Computed values

Calculations on tetragonal gallium aluminum arsenide (Ga2AlAs3) in No. 119 with GFN1-xTB (tight binding) yield a cell volume per atom of 23 Å3/atom. Calculations on Sc4As3Se in Pm-3m with HSE06 yield a N(E) within ~0.2 eV of EF of 0.181 states/eV per atom.